Computed values

At the HSE06 on r²SCAN geometries (VASP) level, interstitial Cu at the coherent twin boundary on (111) in InP (F-43m) (a rotation twin, charge +1) (remark: not checked against measurements; uncertain by about 0.005 eV from the potential step across the fault) shows a minimum segregation energy over sites in the planar fault, for the side of the polar fault on which the defect has the lower energy, negative if bound to the fault of 0.019 eV.

At the PBEsol on r²SCAN geometries level, Na interstitial at the (111) CTB in BAs (#216) (rotation twin, q = +1) (remark: not checked against measurements) shows a minimum segregation energy over sites in the planar fault, for the side of the polar fault on which the defect has the lower energy, negative if bound to the fault of -0.679 eV.

At the r²SCAN level, Mg substituting for Ni at the (110) antiphase boundary in NiAl (#221) (displacement vector 1/2[1-11], after lateral displacement from the ideal structure) (remark: not checked against measurements) shows a segregation energy at the site closest to the fault plane (negative = bound) of -0.427 eV.

At the BEEF-vdW on rescaled rev-vdW-DF2 geometries level, Ni-terminated δ-Ni2Si(100) with Mg substituted for one first-layer Ni atom (indexed with b < a < c) (remark: the same calculation in rev-vdW-DF2 missed its lab check on pure metals; run without spin, though it may be magnetic) shows a segregation energy relative to the equivalent site 4.4 Å below the surface (negative if this site is favored) of -1.32 eV.

According to r²SCAN (VASP), Fe on Ga's site at the intrinsic stacking fault on (111) in GaAs (F-43m) (charge 0) (remark: not checked against measurements) has a segregation energy at the site closest to the fault plane (negative = bound) of -0.032 eV and a change in the fault energy per 1% of sites (of the Ga sites, estimated for a dilute random solution) of -0.8 mJ/m².

At the r²SCAN level, As on Al's site at the top of the slip by 1/6[11-2] on (111) in Al (Fm-3m) (remark: not checked against measurements) shows a segregation energy at the site closest to the fault plane (negative = bound) of -0.168 eV and a Δγ per 1% of sites (dilute random solution estimate) of -9.7 mJ/m².

At the HSE06 on r²SCAN geometries level, Zr substituting for C at the (111) coherent twin boundary in C (#227) (net charge 0 e) (remark: not checked against measurements; a lower structure may be missing) shows a segregation energy at the site closest to the fault plane (negative = bound) of -0.120 eV and an E_seg at the most stable site near the fault, negative for binding of -0.548 eV.

At the PBEsol on r²SCAN geometries level, Sb on N's site at the I1 stacking fault on (0001) in AlN (P63mc) (charge 0) (remark: not checked against measurements) shows a segregation energy at the site closest to the fault plane (negative = bound) of -0.309 eV.

At the PBEsol on r²SCAN geometries level, Si_W at the unstable stacking fault along the 1/2[1-11] slip path on (110) in W (#229) (remark: not checked against measurements) shows a segregation energy at the site closest to the fault plane (negative = bound) of -0.801 eV.

According to RPBE on r²SCAN geometries, Ga substituting for Al at the (112) antiphase boundary in RuAl (#221) (displacement vector 1/2[11-1], after lateral displacement from the ideal structure) (remark: not checked against measurements) has a segregation energy at the site closest to the fault plane (negative = bound) of -0.127 eV.

At the PBEsol on r²SCAN geometries level, Cd substituting for In at the (110) antiphase boundary in InAs (#216) (after a lateral shift from the ideal structure, charge state -1) (remark: not checked against measurements) shows a segregation energy at the site closest to the fault plane (negative = bound) of 0.103 eV and an E_seg at the most stable site near the fault, negative for binding of -0.059 eV.

According to BEEF-vdW on rescaled rev-vdW-DF2 geometries, substitutional Si on the Co site 3.0 Å beneath the Co/Si-terminated (100) surface of CoSi (remark: the same calculation in rev-vdW-DF2 missed its lab check on pure metals; metastable, as a structure with a displaced host atom lies lower) has a segregation energy relative to the equivalent site 4.3 Å below the surface (negative if this site is favored) of -0.44 eV.

According to HSE06 on r²SCAN geometries, Se_O at the (0001) I2 stacking fault in ZnO (#186) (net charge 0 e) (remark: not checked against measurements) has a segregation energy at the site closest to the fault plane (negative = bound) of -0.140 eV.

At the r²SCAN (VASP) level, As on Ga's site at the coherent twin boundary on (111) in GaP (F-43m) (a rotation twin, charge 0) (remark: not checked against measurements) shows a segregation energy at the site closest to the fault plane (negative = bound) of -0.053 eV, an E_seg at the most stable site near the fault, negative for binding of -0.139 eV and a change in the fault energy per 1% of sites (of the Ga sites, estimated for a dilute random solution) of -2.0 mJ/m².

According to RPBE on rescaled rev-vdW-DF2 geometries, Si_Ir in IrSi(011) (Si termination, depth 0.8 Å) (indexed with b < a < c) (remark: the same calculation in rev-vdW-DF2 missed its lab check on pure metals; metastable, as the impurity lies lower away from the site; reference state: a whole plane shifted sideways, so it may depend on the slab's size) has a segregation energy relative to the equivalent site 3.5 Å below the surface (negative if this site is favored) of -0.28 eV.

According to RPBE on rescaled r²SCAN geometries (VASP), substitutional Ag on the Au site at the (111) intrinsic stacking fault in Au (#225) (remark: not checked against measurements) has a segregation energy at the site closest to the fault plane (negative = bound) of 0.000 eV and an E_seg at the most stable site near the fault, negative for binding of -0.001 eV.